the gas-phase ligand exchange GaF3 + BBr3 → GaBrF2 + BBr2F | ωB97X-D3(BJ) | Ga–F bond distance (reacting bond, first reactant): 1.73 Å | first-reactant Mayer bond order for the Ga–F bond that undergoes reaction: 1.06 | Ga Hirshfeld charge (first reactant): 0.83 e | B–Br bond length (reacting bond, second reactant): 1.89 Å | Mayer bond order in reactant 2 of the B–Br bond involved in the reaction: 1.38 | charge on the boron centre in the second reactant by Hirshfeld partitioning: 0.09 e